Relaxed structures from a DFT study of Ag on Zn's site in ZnO (P63mc)

They can include metastable forms and reference structures, such as a clean host or a free molecule. Learned potentials proposed many of the starting structures, and made any amorphous part.

A periodic cell (AgO150Zn149, charge +1, net moment 2 μB), relaxed in HSE06:
300
Lattice="16.2469 0 0 -8.1234 14.0702 0 0 0 15.663" pbc="T T T"
O 3.299 1.906 1.971
O 6.485 1.872 1.981
O 9.735 1.878 1.976
O 12.969 1.89 1.977
O -0.145 2.041 1.96
O -1.664 4.738 1.974
O 1.62 4.713 1.983
O 4.863 4.681 1.981
O 8.11 4.682 1.978
O 11.357 4.69 1.976
O -3.258 7.499 1.972
O 0.001 7.514 1.978
O 3.257 7.513 1.978
O 6.494 7.492 1.976
O 9.74 7.49 1.976
O -4.852 10.26 1.974
O -1.616 10.315 1.978
O 1.635 10.325 1.977
O 4.886 10.328 1.979
O 8.12 10.286 1.976
O -6.43 12.921 1.959
O -3.233 13.117 1.983
O 0.011 13.135 1.979
O 3.264 13.138 1.979
O 6.532 13.152 1.989
Ag 1.507 0.869 2.494
Zn 4.919 0.895 2.625
Zn 8.124 0.936 2.605
Zn 11.351 0.941 2.605
Zn 14.56 0.952 2.615
Zn 3.235 3.813 2.626
Zn 6.496 3.751 2.609
Zn 9.739 3.753 2.603
Zn 12.982 3.769 2.604
Zn -0.037 3.879 2.634
Zn -1.632 6.601 2.61
Zn 1.629 6.601 2.608
Zn 4.872 6.569 2.605
Zn 8.119 6.558 2.603
Zn 11.368 6.563 2.602
Zn -3.223 9.356 2.61
Zn 0.014 9.389 2.604
Zn 3.259 9.391 2.603
Zn 6.49 9.36 2.605
Zn 9.754 9.359 2.603
Zn -4.784 12.098 2.633
Zn 8.104 12.133 2.615
Zn -1.594 12.181 2.608
Zn 1.639 12.198 2.603
Zn 4.885 12.201 2.602
O 1.611 0.931 4.623
O 4.867 0.93 4.594
O 8.117 0.937 4.589
O 11.369 0.94 4.59
O 14.62 0.943 4.591
O 6.488 3.746 4.592
O -0.003 3.775 4.607
O 3.239 3.751 4.595
O 9.742 3.75 4.589
O 12.997 3.755 4.591
O -1.622 6.576 4.595
O 1.628 6.572 4.592
O 4.87 6.562 4.589
O 8.118 6.562 4.589
O 11.372 6.566 4.589
O -3.24 9.378 4.595
O 0.008 9.385 4.589
O 3.256 9.385 4.588
O 6.498 9.377 4.59
O 9.75 9.379 4.591
O -4.857 12.181 4.606
O -1.619 12.195 4.592
O 1.632 12.198 4.588
O 4.885 12.201 4.587
O 8.127 12.19 4.591
Zn -0.055 1.921 5.238
Zn 3.286 1.898 5.233
Zn 6.505 1.876 5.226
Zn 9.743 1.877 5.218
Zn 12.981 1.884 5.222
Zn -1.644 4.71 5.231
Zn 1.624 4.71 5.239
Zn 4.876 4.696 5.226
Zn 8.119 4.688 5.216
Zn 11.365 4.691 5.214
Zn -3.253 7.502 5.222
Zn 0.002 7.513 5.22
Zn 3.253 7.513 5.219
Zn 6.497 7.5 5.218
Zn 9.744 7.497 5.214
Zn -4.867 10.292 5.231
Zn -1.616 10.317 5.22
Zn 1.631 10.323 5.216
Zn 4.877 10.323 5.216
Zn 8.121 10.301 5.222
Zn -6.488 13.063 5.237
Zn -3.233 13.122 5.239
Zn 0.009 13.131 5.218
Zn 3.255 13.133 5.216
Zn 6.5 13.133 5.225
O 0.005 1.877 7.201
O 3.24 1.871 7.198
O 6.49 1.873 7.206
O 9.745 1.875 7.201
O 13 1.876 7.204
O -1.626 4.69 7.211
O 1.625 4.69 7.216
O 4.867 4.685 7.206
O 8.118 4.687 7.2
O 11.37 4.689 7.198
O -3.251 7.503 7.204
O 0.002 7.506 7.203
O 3.251 7.506 7.202
O 6.496 7.503 7.201
O 9.745 7.503 7.198
O -4.875 10.318 7.21
O -1.623 10.32 7.203
O 1.628 10.321 7.2
O 4.878 10.322 7.199
O 8.125 10.321 7.203
O -6.496 13.137 7.2
O -3.25 13.134 7.216
O 0.002 13.133 7.202
O 3.254 13.134 7.199
O 6.506 13.137 7.205
Zn 4.873 0.937 7.844
Zn 8.122 0.937 7.83
Zn 11.37 0.939 7.827
Zn 14.618 0.938 7.839
Zn -0.003 3.759 7.842
Zn 3.247 3.752 7.844
Zn 6.497 3.752 7.832
Zn 9.745 3.752 7.826
Zn 12.991 3.754 7.83
Zn -1.624 6.572 7.83
Zn 1.626 6.574 7.832
Zn 4.873 6.566 7.83
Zn 8.121 6.564 7.826
Zn 11.37 6.565 7.826
Zn -3.245 9.378 7.83
Zn 0.005 9.383 7.827
Zn 3.253 9.384 7.826
Zn 6.497 9.378 7.827
Zn 9.746 9.374 7.83
Zn -4.87 12.189 7.842
Zn -1.617 12.192 7.832
Zn 1.629 12.196 7.826
Zn 4.876 12.196 7.828
Zn 8.121 12.191 7.839
Zn 1.621 0.937 7.852
O 1.622 0.937 9.829
O 4.865 0.941 9.825
O 8.119 0.938 9.814
O 11.372 0.939 9.812
O 14.626 0.941 9.821
O -0.001 3.748 9.823
O 3.247 3.743 9.825
O 6.495 3.75 9.816
O 9.745 3.751 9.81
O 12.995 3.752 9.813
O -1.623 6.568 9.813
O 1.626 6.567 9.815
O 4.872 6.563 9.814
O 8.121 6.564 9.81
O 11.371 6.565 9.809
O -3.248 9.381 9.812
O 0.003 9.382 9.811
O 3.252 9.382 9.811
O 6.499 9.38 9.811
O 9.746 9.378 9.813
O -4.878 12.196 9.823
O -1.624 12.195 9.815
O 1.627 12.196 9.811
O 4.878 12.197 9.812
O 8.127 12.196 9.82
Zn 6.499 1.876 10.441
Zn 9.746 1.877 10.434
Zn 12.993 1.878 10.437
Zn -1.631 4.694 10.434
Zn 1.624 4.695 10.439
Zn 4.874 4.691 10.441
Zn 8.122 4.689 10.436
Zn 11.368 4.691 10.435
Zn -3.252 7.503 10.433
Zn 0 7.508 10.435
Zn 3.251 7.508 10.437
Zn 6.498 7.503 10.434
Zn 9.746 7.5 10.435
Zn -4.874 10.311 10.434
Zn -1.622 10.317 10.435
Zn 1.627 10.32 10.435
Zn 4.875 10.32 10.436
Zn 8.123 10.314 10.437
Zn -3.246 13.129 10.438
Zn 0.004 13.132 10.437
Zn 3.251 13.133 10.436
Zn 6.498 13.132 10.44
Zn -0.003 1.877 10.457
Zn 3.245 1.874 10.464
Zn -6.499 13.13 10.457
O 0 1.877 12.449
O 6.494 1.874 12.428
O 9.745 1.876 12.421
O 12.994 1.878 12.424
O -1.631 4.694 12.419
O 1.625 4.696 12.425
O 4.87 4.688 12.428
O 8.118 4.688 12.422
O 11.368 4.689 12.42
O -3.253 7.503 12.417
O 0.001 7.507 12.42
O 3.251 7.507 12.423
O 6.497 7.501 12.42
O 9.745 7.501 12.42
O -4.874 10.311 12.419
O -1.622 10.318 12.42
O 1.628 10.32 12.42
O 4.877 10.321 12.422
O 8.123 10.315 12.423
O -6.498 13.132 12.449
O -3.245 13.13 12.425
O 0.003 13.133 12.423
O 3.253 13.134 12.422
O 6.5 13.133 12.427
O 3.238 1.87 12.459
Zn 4.88 0.93 13.045
Zn 8.124 0.937 13.044
Zn 11.367 0.939 13.042
Zn 14.609 0.937 13.044
Zn -0.006 3.769 13.035
Zn 3.245 3.761 13.045
Zn 6.498 3.752 13.046
Zn 9.745 3.752 13.043
Zn 12.992 3.757 13.043
Zn -1.626 6.573 13.039
Zn 1.625 6.576 13.044
Zn 4.873 6.568 13.044
Zn 8.122 6.564 13.043
Zn 11.371 6.565 13.041
Zn -3.245 9.376 13.039
Zn 0.004 9.383 13.043
Zn 3.251 9.384 13.044
Zn 6.496 9.376 13.042
Zn 9.749 9.373 13.042
Zn -4.862 12.181 13.034
Zn -1.616 12.19 13.044
Zn 1.628 12.195 13.044
Zn 4.872 12.194 13.047
Zn 8.115 12.184 13.044
Zn 1.613 0.931 13.071
O 4.868 0.929 15.044
O 8.118 0.937 15.032
O 11.366 0.939 15.03
O 14.61 0.94 15.038
O 6.49 3.747 15.035
O -0.006 3.78 15.024
O 3.239 3.752 15.044
O 9.742 3.751 15.03
O 12.994 3.756 15.03
O -1.623 6.577 15.025
O 1.627 6.576 15.032
O 4.87 6.563 15.032
O 8.119 6.562 15.03
O 11.371 6.565 15.028
O -3.239 9.376 15.024
O 0.008 9.385 15.03
O 3.255 9.385 15.031
O 6.496 9.374 15.029
O 9.75 9.375 15.03
O -4.853 12.175 15.023
O -1.616 12.192 15.032
O 1.631 12.197 15.031
O 4.881 12.199 15.037
O 8.118 12.182 15.037
O 1.601 0.924 15.1
Zn -0.044 1.918 15.617
Zn 3.252 1.878 15.595
Zn -3.252 7.503 15.649
Zn -6.484 13.072 15.617
Zn 6.502 1.875 15.651
Zn 9.743 1.878 15.651
Zn 12.978 1.885 15.651
Zn -1.641 4.71 15.652
Zn 1.617 4.71 15.654
Zn 4.874 4.694 15.651
Zn 8.12 4.688 15.653
Zn 11.365 4.692 15.652
Zn -0.001 7.512 15.652
Zn 3.252 7.513 15.653
Zn 6.497 7.499 15.651
Zn 9.745 7.496 15.652
Zn -4.865 10.295 15.652
Zn -1.619 10.313 15.652
Zn 1.63 10.322 15.653
Zn 4.877 10.32 15.653
Zn 8.121 10.297 15.651
Zn -3.237 13.116 15.654
Zn 0.008 13.13 15.653
Zn 3.252 13.135 15.654
Zn 6.5 13.133 15.656

A periodic cell (AgO150Zn149, net moment 1 μB), relaxed in HSE06:
300
Lattice="16.2469 0 0 -8.1234 14.0702 0 0 0 15.663" pbc="T T T"
O -0.197 1.987 1.933
O 3.441 1.992 1.948
O -6.506 12.906 1.942
O 6.544 1.882 1.98
O 9.747 1.88 1.978
O 12.949 1.881 1.979
O -1.653 4.728 1.979
O 1.623 4.702 1.985
O 4.902 4.729 1.98
O 8.128 4.693 1.981
O 11.368 4.693 1.981
O -3.253 7.503 1.978
O -0.001 7.511 1.982
O 3.247 7.51 1.983
O 6.501 7.502 1.978
O 9.748 7.498 1.981
O -4.857 10.276 1.979
O -1.621 10.317 1.982
O 1.623 10.319 1.98
O 4.867 10.316 1.982
O 8.103 10.274 1.979
O -3.243 13.128 1.986
O 0.002 13.129 1.983
O 3.242 13.129 1.982
O 6.486 13.126 1.984
Ag 1.634 0.936 2.599
Zn 4.931 0.934 2.611
Zn 8.142 0.932 2.611
Zn 11.353 0.932 2.61
Zn 14.567 0.934 2.604
Zn -0.024 3.799 2.604
Zn 3.272 3.81 2.611
Zn 6.502 3.755 2.601
Zn 9.748 3.753 2.603
Zn 12.995 3.753 2.598
Zn -1.63 6.586 2.61
Zn 1.623 6.578 2.607
Zn 4.877 6.587 2.611
Zn 8.123 6.566 2.603
Zn 11.372 6.566 2.603
Zn -3.236 9.367 2.61
Zn 0.002 9.383 2.607
Zn 3.243 9.383 2.607
Zn 6.482 9.366 2.611
Zn 9.747 9.377 2.6
Zn -4.846 12.149 2.608
Zn 8.085 12.146 2.609
Zn -1.618 12.19 2.607
Zn 1.622 12.19 2.607
Zn 4.862 12.189 2.606
O 4.887 0.935 4.6
O 8.129 0.935 4.598
O 11.368 0.934 4.598
O 14.614 0.934 4.596
O -0.001 3.762 4.596
O 3.252 3.765 4.601
O 6.499 3.752 4.593
O 9.748 3.751 4.592
O 12.998 3.751 4.591
O -1.624 6.572 4.598
O 1.624 6.57 4.595
O 4.873 6.573 4.598
O 8.122 6.567 4.592
O 11.374 6.567 4.592
O -3.244 9.377 4.598
O 0.001 9.382 4.594
O 3.247 9.382 4.594
O 6.492 9.378 4.598
O 9.748 9.381 4.592
O -4.865 12.186 4.599
O -1.622 12.193 4.595
O 1.624 12.192 4.594
O 4.87 12.193 4.594
O 8.115 12.187 4.599
O 1.634 0.937 4.684
Zn -0.044 1.902 5.224
Zn 3.302 1.906 5.231
Zn 6.513 1.88 5.221
Zn 9.749 1.879 5.221
Zn 12.987 1.878 5.217
Zn -1.632 4.698 5.217
Zn 1.624 4.697 5.222
Zn 4.884 4.701 5.221
Zn 8.125 4.691 5.214
Zn 11.373 4.69 5.212
Zn -3.251 7.502 5.221
Zn 0 7.508 5.22
Zn 3.248 7.508 5.22
Zn 6.501 7.503 5.222
Zn 9.748 7.503 5.213
Zn -4.87 10.305 5.219
Zn -1.622 10.318 5.22
Zn 1.624 10.318 5.22
Zn 4.87 10.318 5.22
Zn 8.119 10.306 5.22
Zn -6.498 13.075 5.228
Zn -3.244 13.129 5.223
Zn 0.002 13.13 5.22
Zn 3.246 13.13 5.22
Zn 6.492 13.129 5.221
O 0 1.876 7.201
O 3.253 1.878 7.206
O 6.5 1.877 7.206
O 9.748 1.877 7.206
O 12.998 1.876 7.204
O -1.624 4.69 7.204
O 1.625 4.69 7.208
O 4.875 4.691 7.206
O 8.124 4.691 7.201
O 11.373 4.69 7.2
O -3.25 7.504 7.206
O 0 7.505 7.205
O 3.249 7.505 7.206
O 6.499 7.504 7.207
O 9.748 7.504 7.2
O -4.874 10.318 7.205
O -1.625 10.318 7.206
O 1.624 10.318 7.206
O 4.873 10.318 7.205
O 8.123 10.318 7.205
O -6.499 13.13 7.204
O -3.25 13.133 7.209
O 0 13.132 7.206
O 3.248 13.132 7.205
O 6.499 13.132 7.207
Zn 1.626 0.938 7.829
Zn 4.879 0.937 7.835
Zn 8.125 0.938 7.83
Zn 11.372 0.938 7.828
Zn 14.62 0.937 7.832
Zn -0.001 3.755 7.832
Zn 3.251 3.757 7.834
Zn 6.501 3.754 7.829
Zn 9.748 3.754 7.827
Zn 12.996 3.753 7.826
Zn -1.625 6.567 7.828
Zn 1.624 6.568 7.829
Zn 4.874 6.568 7.83
Zn 8.125 6.566 7.827
Zn 11.371 6.565 7.827
Zn -3.249 9.379 7.829
Zn 0 9.381 7.83
Zn 3.248 9.381 7.83
Zn 6.497 9.38 7.829
Zn 9.748 9.378 7.827
Zn -4.871 12.191 7.834
Zn -1.623 12.193 7.83
Zn 1.624 12.194 7.83
Zn 4.872 12.193 7.828
Zn 8.121 12.192 7.833
O 1.625 0.938 9.812
O 4.872 0.94 9.818
O 8.123 0.938 9.814
O 11.373 0.938 9.812
O 14.625 0.94 9.815
O 0 3.749 9.816
O 3.249 3.75 9.817
O 6.5 3.753 9.813
O 9.748 3.753 9.812
O 12.996 3.753 9.81
O -1.625 6.566 9.812
O 1.624 6.567 9.813
O 4.873 6.567 9.814
O 8.124 6.566 9.812
O 11.372 6.566 9.812
O -3.25 9.381 9.814
O -0.001 9.381 9.815
O 3.248 9.381 9.815
O 6.498 9.381 9.813
O 9.748 9.379 9.812
O -4.877 12.195 9.817
O -1.625 12.194 9.814
O 1.624 12.194 9.815
O 4.873 12.194 9.812
O 8.126 12.195 9.816
Zn 0.003 1.874 10.447
Zn 3.247 1.875 10.448
Zn 6.5 1.878 10.438
Zn 9.748 1.877 10.437
Zn 12.996 1.878 10.435
Zn -1.627 4.69 10.435
Zn 1.624 4.692 10.436
Zn 4.876 4.691 10.438
Zn 8.124 4.691 10.439
Zn 11.372 4.69 10.438
Zn -3.25 7.504 10.436
Zn -0.001 7.505 10.439
Zn 3.249 7.505 10.439
Zn 6.499 7.504 10.437
Zn 9.748 7.503 10.438
Zn -4.875 10.316 10.437
Zn -1.625 10.318 10.439
Zn 1.624 10.318 10.44
Zn 4.873 10.318 10.439
Zn 8.124 10.316 10.436
Zn -6.499 13.135 10.447
Zn -3.249 13.132 10.438
Zn 0 13.132 10.439
Zn 3.249 13.132 10.439
Zn 6.497 13.131 10.435
O 0.004 1.873 12.433
O 3.244 1.874 12.435
O 6.499 1.878 12.422
O 9.747 1.877 12.421
O 12.995 1.878 12.418
O -1.628 4.691 12.418
O 1.624 4.694 12.418
O 4.876 4.691 12.421
O 8.123 4.69 12.423
O 11.372 4.69 12.422
O -3.251 7.504 12.421
O -0.001 7.505 12.423
O 3.248 7.505 12.423
O 6.499 7.504 12.421
O 9.748 7.504 12.423
O -4.876 10.316 12.421
O -1.625 10.319 12.424
O 1.624 10.318 12.425
O 4.873 10.318 12.423
O 8.123 10.316 12.42
O -6.5 13.138 12.434
O -3.248 13.131 12.42
O -0.001 13.132 12.424
O 3.248 13.132 12.423
O 6.494 13.13 12.417
Zn 4.877 0.936 13.044
Zn 8.124 0.939 13.047
Zn 11.371 0.938 13.046
Zn 14.616 0.935 13.04
Zn -0.001 3.758 13.04
Zn 3.249 3.758 13.043
Zn 6.499 3.753 13.049
Zn 9.748 3.752 13.048
Zn 12.996 3.752 13.048
Zn -1.626 6.567 13.046
Zn 1.624 6.568 13.05
Zn 4.874 6.567 13.047
Zn 8.123 6.566 13.048
Zn 11.372 6.566 13.048
Zn -3.25 9.379 13.046
Zn -0.001 9.38 13.049
Zn 3.248 9.38 13.049
Zn 6.497 9.38 13.046
Zn 9.747 9.38 13.049
Zn -4.871 12.192 13.043
Zn 1.624 12.195 13.049
Zn 4.872 12.194 13.049
Zn 8.117 12.191 13.041
Zn 1.624 0.938 13.079
Zn -1.625 12.194 13.051
O 4.885 0.933 15.026
O 8.126 0.936 15.03
O 11.368 0.936 15.029
O 14.606 0.93 15.019
O -0.001 3.769 15.02
O 3.249 3.767 15.024
O 6.498 3.753 15.034
O 9.747 3.753 15.032
O 12.997 3.752 15.032
O -1.626 6.571 15.029
O 1.624 6.571 15.035
O 4.873 6.571 15.03
O 8.123 6.566 15.033
O 11.372 6.566 15.032
O -3.247 9.379 15.03
O -0.001 9.381 15.034
O 3.247 9.381 15.034
O 6.493 9.378 15.03
O 9.747 9.38 15.033
O -4.864 12.187 15.024
O -1.624 12.193 15.036
O 1.623 12.194 15.034
O 4.868 12.192 15.034
O 8.108 12.186 15.022
O 1.624 0.938 15.08
Zn -0.03 1.892 15.646
Zn -6.502 13.101 15.65
Zn 3.274 1.893 15.652
Zn 6.504 1.877 15.66
Zn 9.747 1.877 15.656
Zn 12.991 1.876 15.659
Zn -1.628 4.695 15.659
Zn 1.623 4.693 15.658
Zn 4.876 4.696 15.66
Zn 8.123 4.691 15.659
Zn 11.372 4.69 15.659
Zn -3.251 7.504 15.656
Zn -0.003 7.505 15.657
Zn 3.249 7.505 15.658
Zn 6.498 7.504 15.656
Zn 9.747 7.504 15.659
Zn -4.873 10.314 15.66
Zn -1.626 10.317 15.658
Zn 1.623 10.319 15.656
Zn 4.872 10.317 15.658
Zn 8.119 10.313 15.66
Zn -3.249 13.132 15.659
Zn 0 13.133 15.658
Zn 3.246 13.133 15.657
Zn 6.494 13.131 15.658

A periodic cell (AgO150Zn149, net moment 1 μB), relaxed in HSE06:
300
Lattice="16.2469 0 0 -8.1234 14.0702 0 0 0 15.663" pbc="T T T"
O 3.34 1.93 1.934
O -0.159 2.002 1.894
O -6.47 12.93 1.895
O 6.499 1.875 1.983
O 9.739 1.877 1.981
O 12.967 1.881 1.978
O -1.654 4.728 1.977
O 1.62 4.7 1.982
O 4.873 4.692 1.983
O 8.117 4.687 1.983
O 11.363 4.69 1.981
O -3.255 7.501 1.979
O 0 7.511 1.983
O 3.25 7.507 1.985
O 6.495 7.496 1.981
O 9.743 7.496 1.981
O -4.856 10.274 1.977
O -1.619 10.316 1.983
O 1.628 10.321 1.982
O 4.875 10.321 1.983
O 8.111 10.289 1.978
O -3.244 13.124 1.982
O 0.002 13.132 1.985
O 3.252 13.132 1.983
O 6.509 13.139 1.981
Ag 1.633 0.943 2.604
Zn 4.913 0.909 2.626
Zn 8.126 0.936 2.609
Zn 11.359 0.937 2.608
Zn 14.598 0.951 2.6
Zn -0.03 3.801 2.613
Zn 3.243 3.803 2.627
Zn 6.497 3.752 2.61
Zn 9.744 3.752 2.606
Zn 12.993 3.756 2.6
Zn -1.63 6.586 2.611
Zn 1.622 6.579 2.609
Zn 4.873 6.571 2.609
Zn 8.121 6.563 2.606
Zn 11.37 6.565 2.604
Zn -3.235 9.366 2.611
Zn 0.006 9.385 2.608
Zn 3.251 9.385 2.607
Zn 6.49 9.369 2.608
Zn 9.749 9.374 2.6
Zn -4.847 12.143 2.613
Zn -1.616 12.187 2.609
Zn 1.629 12.195 2.607
Zn 4.882 12.199 2.604
Zn 8.122 12.166 2.601
O 4.877 0.94 4.6
O 8.123 0.938 4.594
O 11.371 0.938 4.594
O 14.627 0.946 4.589
O -0.004 3.763 4.599
O 3.252 3.755 4.6
O 6.496 3.751 4.595
O 9.745 3.751 4.593
O 12.997 3.754 4.59
O -1.624 6.573 4.597
O 1.627 6.566 4.595
O 4.873 6.567 4.594
O 8.121 6.564 4.593
O 11.372 6.566 4.592
O -3.243 9.378 4.597
O 0.004 9.383 4.594
O 3.251 9.382 4.593
O 6.498 9.379 4.594
O 9.749 9.379 4.59
O -4.867 12.186 4.599
O -1.624 12.196 4.595
O 1.627 12.196 4.593
O 4.881 12.199 4.591
O 8.132 12.194 4.589
O 1.638 0.945 4.836
Zn 6.505 1.878 5.227
Zn 9.748 1.877 5.219
Zn 12.997 1.878 5.213
Zn -1.632 4.697 5.22
Zn 1.622 4.691 5.228
Zn 4.878 4.696 5.227
Zn 8.123 4.69 5.219
Zn 11.371 4.69 5.214
Zn -3.252 7.503 5.22
Zn 0.002 7.507 5.219
Zn 3.25 7.507 5.219
Zn 6.499 7.504 5.219
Zn 9.747 7.503 5.214
Zn -4.872 10.309 5.22
Zn -1.621 10.319 5.219
Zn 1.628 10.321 5.219
Zn 4.876 10.323 5.215
Zn 8.124 10.317 5.214
Zn -3.25 13.13 5.228
Zn 0.003 13.132 5.219
Zn 3.254 13.133 5.215
Zn 6.509 13.139 5.213
Zn -0.014 1.895 5.255
Zn 3.277 1.893 5.275
Zn -6.489 13.11 5.255
O -0.016 1.889 7.244
O 6.504 1.876 7.21
O 9.747 1.877 7.204
O 12.993 1.877 7.2
O -1.628 4.696 7.206
O 1.627 4.694 7.212
O 4.877 4.695 7.21
O 8.122 4.69 7.204
O 11.37 4.69 7.2
O -3.251 7.503 7.205
O 0.001 7.507 7.205
O 3.251 7.507 7.204
O 6.499 7.503 7.204
O 9.747 7.502 7.2
O -4.871 10.313 7.206
O -1.622 10.318 7.205
O 1.626 10.32 7.204
O 4.874 10.319 7.201
O 8.122 10.315 7.2
O -6.496 13.112 7.244
O -3.245 13.133 7.212
O 0.003 13.133 7.204
O 3.25 13.133 7.201
O 6.499 13.133 7.201
O 3.273 1.89 7.258
Zn 1.626 0.939 7.807
Zn 8.128 0.937 7.832
Zn 11.371 0.938 7.825
Zn 14.613 0.936 7.836
Zn -0.003 3.765 7.841
Zn 6.499 3.753 7.833
Zn 9.748 3.753 7.828
Zn 12.995 3.753 7.824
Zn -1.625 6.571 7.828
Zn 1.626 6.572 7.83
Zn 4.875 6.571 7.832
Zn 8.123 6.566 7.828
Zn 11.371 6.565 7.826
Zn -3.246 9.378 7.828
Zn 0.003 9.382 7.83
Zn 3.251 9.383 7.829
Zn 6.497 9.38 7.825
Zn 9.747 9.378 7.824
Zn -4.865 12.185 7.841
Zn -1.619 12.193 7.83
Zn 1.627 12.195 7.829
Zn 4.874 12.195 7.823
Zn 8.117 12.187 7.836
Zn 4.887 0.934 7.851
Zn 3.252 3.766 7.851
O 1.625 0.938 9.81
O 4.88 0.937 9.834
O 8.124 0.937 9.817
O 11.369 0.937 9.811
O 14.615 0.937 9.82
O -0.002 3.76 9.825
O 3.251 3.759 9.834
O 6.499 3.753 9.818
O 9.747 3.752 9.814
O 12.993 3.754 9.809
O -1.625 6.57 9.813
O 1.625 6.572 9.814
O 4.873 6.568 9.817
O 8.122 6.565 9.814
O 11.371 6.566 9.812
O -3.246 9.379 9.813
O 0.002 9.382 9.815
O 3.249 9.381 9.814
O 6.496 9.378 9.811
O 9.747 9.376 9.809
O -4.868 12.189 9.825
O -1.62 12.192 9.814
O 1.625 12.194 9.814
O 4.87 12.192 9.808
O 8.118 12.189 9.82
Zn 0 1.876 10.425
Zn 3.246 1.874 10.435
Zn 6.504 1.879 10.446
Zn 9.748 1.877 10.439
Zn 12.991 1.879 10.435
Zn -1.633 4.694 10.435
Zn 1.623 4.699 10.44
Zn 4.878 4.694 10.445
Zn 8.124 4.691 10.44
Zn 11.371 4.691 10.437
Zn -3.251 7.503 10.437
Zn -0.001 7.506 10.439
Zn 3.25 7.507 10.441
Zn 6.499 7.505 10.439
Zn 9.747 7.502 10.437
Zn -4.875 10.31 10.435
Zn -1.624 10.317 10.439
Zn 1.626 10.319 10.439
Zn 4.874 10.319 10.437
Zn 8.123 10.312 10.435
Zn -6.5 13.133 10.425
Zn -3.243 13.127 10.44
Zn 0.002 13.132 10.441
Zn 3.25 13.133 10.437
Zn 6.493 13.129 10.433
O -0.005 1.877 12.416
O 3.247 1.875 12.429
O 6.501 1.877 12.431
O 9.745 1.876 12.425
O 12.988 1.88 12.418
O -1.635 4.695 12.418
O 1.625 4.698 12.423
O 4.876 4.692 12.431
O 8.122 4.69 12.426
O 11.369 4.69 12.423
O -3.252 7.503 12.422
O -0.001 7.506 12.424
O 3.249 7.506 12.427
O 6.497 7.502 12.425
O 9.746 7.501 12.423
O -4.875 10.308 12.418
O -1.624 10.317 12.424
O 1.625 10.319 12.425
O 4.873 10.318 12.423
O 8.122 10.308 12.418
O -6.501 13.127 12.416
O -3.243 13.129 12.423
O 0.001 13.132 12.427
O 3.249 13.132 12.423
O 6.491 13.128 12.415
Zn 1.615 0.933 13.032
Zn 4.876 0.933 13.038
Zn 11.37 0.938 13.048
Zn 14.612 0.935 13.027
Zn -0.005 3.76 13.026
Zn 3.246 3.757 13.038
Zn 9.747 3.752 13.049
Zn 12.994 3.753 13.048
Zn -1.627 6.568 13.047
Zn 8.122 6.566 13.049
Zn 11.372 6.566 13.047
Zn -3.249 9.378 13.047
Zn 0 9.381 13.049
Zn 3.25 9.382 13.05
Zn 6.497 9.379 13.048
Zn 9.747 9.377 13.048
Zn -4.871 12.186 13.026
Zn 1.626 12.194 13.05
Zn 8.116 12.188 13.027
Zn 8.125 0.936 13.051
Zn 6.499 3.753 13.053
Zn 1.623 6.571 13.052
Zn 4.873 6.569 13.051
Zn -1.622 12.191 13.052
Zn 4.872 12.193 13.05
O 1.61 0.93 15.027
O 4.873 0.932 15.03
O 8.12 0.937 15.037
O 11.366 0.937 15.033
O 14.602 0.929 15.008
O 6.494 3.75 15.04
O -0.004 3.775 15.005
O 3.243 3.755 15.029
O 9.744 3.752 15.035
O 12.995 3.753 15.033
O -1.626 6.572 15.031
O 1.625 6.571 15.038
O 4.871 6.565 15.037
O 8.121 6.564 15.035
O 11.37 6.565 15.033
O -3.245 9.377 15.031
O 0.002 9.382 15.035
O 3.25 9.381 15.036
O 6.494 9.375 15.033
O 9.747 9.378 15.033
O -4.857 12.18 15.005
O -1.621 12.192 15.038
O 1.625 12.195 15.036
O 4.871 12.193 15.036
O 8.105 12.181 15.008
Zn -0.029 1.892 15.61
Zn 3.239 1.871 15.59
Zn -6.5 13.1 15.611
Zn 6.496 1.873 15.656
Zn 9.745 1.877 15.658
Zn 12.993 1.876 15.656
Zn -1.628 4.695 15.657
Zn 1.615 4.693 15.654
Zn 4.87 4.69 15.656
Zn 8.121 4.689 15.66
Zn 11.371 4.69 15.658
Zn -3.252 7.503 15.657
Zn -0.003 7.506 15.658
Zn 3.249 7.507 15.66
Zn 6.498 7.502 15.658
Zn 9.747 7.503 15.658
Zn -4.872 10.314 15.657
Zn -1.625 10.315 15.658
Zn 1.626 10.319 15.658
Zn 4.875 10.318 15.659
Zn 8.121 10.315 15.656
Zn -3.252 13.123 15.654
Zn 0.001 13.131 15.66
Zn 3.25 13.134 15.659
Zn 6.5 13.133 15.653
